We ran GGA-PBEsol on LaGd2In3 (space group P4/mmm) and found that its incompressibility is 56 GPa.

When I₂SSr₄Te (space group #10) is calculated with GGA-PBEsol, the theoretical electronic band gap is 0.00 eV.

When CsS₂V (space group #15) (-1% strain applied along the [010] axis) is calculated with GGA-PBEsol, the longest S–X distance (X = first-shell neighbor) is 2.223 Å and the avg. transverse strain ε_T is 0.240 %.

We ran MACE-MPA-0 (machine-learned potential) on Ge5S2Se3 (space group I4/mmm) and found that its atomic volume is 21.8 A^3/atom.